With HSE06, we obtain for KLiNb2O6 (R3) (remark: doubtful) a formation energy of -2.64 eV per atom. Calculations on V5PtC2 (Immm) with AM05 (remark: doubtful: it includes the strain energy of another functional's geometry) yield a formation energy of -0.47 eV per atom. With rMS-RPBEl, we obtain for ordered TiS0.5Te1.5 (Pm) (remark: doubtful: it includes the strain energy of another functional's geometry) a formation energy of -0.86 eV per atom. Calculations on BaScSi (P4/nmm) with PBEsol yield a formation energy of -0.52 eV per atom. With PET-OMat-S (machine-learned potential), we obtain for Mg2ScCu (I4/mmm) a formation energy of -0.13 eV per atom. Calculations on Sn2S2TeSe (Pmc21) with rev-vdW-DF2 yield a formation energy of -0.33 eV per atom. Calculations on Cd3Zn2Te4Se (Cm) with PET-MAD-S 1.6 (machine-learned potential) yield a formation energy of -0.61 eV per atom. Calculations on In5Ga2P6As (Cm) with MACE-MPA-0 (machine-learned potential) yield a formation energy of -0.27 eV per atom. With PBEsol, we obtain for TiNiAl2 (P3m1) a formation energy of -0.21 eV per atom. Calculations on SrIn2Ge2O8 (P-3) with MACE-MPA-0 (machine-learned potential) yield a formation energy of -1.99 eV per atom. With PBEsol, we obtain for AlNbO4 (P2/c) a formation energy of -2.88 eV per atom. With r²SCAN+D3(BJ), we obtain for a free-standing 2D crystal of VSnS4 (C2/m) (1 monolayer) (remark: doubtful: it includes the strain energy of another functional's geometry) a formation energy of -0.64 eV per atom. Calculations on MgAg2Cu (Fm-3m) with r2SCAN yield a formation energy of -0.04 eV per atom. With MS1, we obtain for Ta2Cr2MoFe (C2/m) (remark: doubtful: it includes the strain energy of another functional's geometry) a formation energy of 0.07 eV per atom. Calculations on Nb2Mo8CuPtAl4 (Cm) with r²SCAN+D3(BJ) yield a formation energy of -0.18 eV per atom. With r²SCAN+rVV10, we obtain for Cr2AsPS8 (Cm) a formation energy of -0.61 eV per atom.